## HfO2 in Pca21, N on O's site, on the O site with 3 Hf neighbours at a mean 2.10 Å, net spin 0 μB at charge +1 and 1 μB at charge 0
DD-r2SCAN results
remark: a lower electronic state was found; such values missed their lab check
energy released on relaxing charge state +1 from the equilibrium geometry of charge state 0 to its own: 2.11 eV
energy released on relaxing charge state 0 from the equilibrium geometry of charge state +1 to its own: 4.51 eV

## alpha-quartz silicon(IV) oxide in P3221, nitrogen–lithium defect pair (N_O–Li_i), net spin 1 μB at charge -1 and 0 μB at charge -2, in a metastable form at charge -2
r2SCAN results
remark: one charge is never the lowest (negative U); the pair isn't bound at some charges; such values missed their lab check
energy released on relaxing charge state -1 from the equilibrium geometry of charge state -2 to its own: 2.22 eV